Calculated properties

[r2SCAN-L] SSn (P4/nmm) (remark: doubtful: it relaxed to a cell whose proportions differ from the given one's by over 8%): energy of formation = -0.5 eV/atom; vs measured: SSn (Pnma): formation enthalpy = -100 kJ/mol, or -0.5182 eV/atom (298 K)
[MACE-MPA-0 (machine-learned potential)] Co₅MoRuTa (Amm2): energy of formation = -0.1 eV/atom
[DFT-r2SCAN] Ti6GaC (R-3): energy of formation = -0.4 eV/atom
[DFT-HSE06] LiAgAl2Se4 (I-4): energy of formation = -1.0 eV/atom
[revTPSS] Se₆Sn₂Ta (R-3) (remark: doubtful: it includes the strain energy of another functional's geometry): energy of formation = -0.5 eV/atom
[DFT-HSE06] Pt₂RhRu₅ (P3m1) (remark: doubtful: it includes the strain energy of another functional's geometry): energy of formation = 0.0 eV/atom
[DFT-r2SCAN] AsCTi₂ (R-3m): energy of formation = -1.0 eV/atom
[DFT-r2SCAN] Ga₆LaNi₄ (P-6m2): energy of formation = -0.5 eV/atom